Computed values

* CsGaI4 (P42/nmc): rev-vdW-DF2 (remark: the crystal is unstable) energy to give off solid I 0.28 eV per I atom
* SbTeI (C2/m): optB86b-vdW energy to give off solid I 0.49 eV per I atom
* TlAuI4 (C2/c): r²SCAN+rVV10 (remark: the crystal is unstable) energy to give off solid I -0.06 eV per I atom
* Zr2NbI6 (P-1): r²SCAN+D4 (remark: the crystal is unstable) energy to give off solid I 0.71 eV per I atom
* Cs2TiI6 (P-3m1): rev-vdW-DF2 (remark: the crystal is unstable) energy to give off solid I 0.62 eV per I atom
* CsSr3PtI5 (Pmmm): rev-vdW-DF2 (remark: the crystal is unstable) energy to give off solid I 0.22 eV per I atom
* PtGa2I8 (C2/m): rev-vdW-DF2 (remark: the crystal is unstable) energy to give off solid I 0.08 eV per I atom
* Ac6PtI10 (P-1): r²SCAN+rVV10 (remark: the crystal is unstable) energy to give off solid I 2.32 eV per I atom
* NbSe2I2 (C2/m): r²SCAN+rVV10 energy to give off solid I 0.18 eV per I atom, mass that the first step gives off as I 50.3 %
* SnI4 (P-43m): r²SCAN+rVV10 (remark: the crystal is unstable) energy to give off solid I 0.15 eV per I atom
* La3GaI4 (Immm): rev-vdW-DF2 (remark: the crystal is unstable) energy to give off solid I 1.34 eV per I atom
* Cs2CaScI6 (Imm2): r²SCAN+rVV10 (remark: the crystal is unstable) energy to give off solid I 1.99 eV per I atom
* Ba2SbI (R-3m): optB86b-vdW energy to give off solid I 2.83 eV per I atom
* Lu6PtI10 (P-1): r²SCAN+rVV10 energy to give off solid I 2.06 eV per I atom, mass that the first step gives off as I 50.5 %
* La2I2Br (C2/m): r²SCAN+D4 (remark: the crystal is unstable) energy to give off solid I 2.15 eV per I atom
* CsCa3I6 (P-1): r²SCAN+rVV10 (remark: the crystal is unstable) energy to give off solid I 2.50 eV per I atom
* K2MgSbI (Pmmn): optB86b-vdW (remark: the crystal is unstable) energy to give off solid I 2.80 eV per I atom
* Cs2PdI6 (I4/mmm): r²SCAN+rVV10 (remark: the crystal is unstable) energy to give off solid I 0.16 eV per I atom
* Ba3PtI4 (P-3m1): rev-vdW-DF2 (remark: the crystal is unstable) energy to give off solid I 1.28 eV per I atom